Calculated properties

[r²SCAN] Mn3CuN (P4/mmm): mean atomic volume = 12.2 A^3/atom
[r²SCAN] Na2La2O2I5 (C2/m): formation energy per atom = -2.18 eV/atom